Simulation summary

At the r2SCAN+rVV10 level, EtCOOH adsorbed on bare Si(100), with buckled dimers (p(2×2)) (coverage 0.85 per nm², intact) (remark: this method missed its lab check) shows an electronic adsorption energy ΔE_ads, exothermic negative of -1.67 eV.